DFT results

compound; space group; system; theory; calculated minimum vertical band gap [eV]
Cu2InGaO4; P-6m2; +1.5% axial strain in the [0001] direction; PBE0; 3.326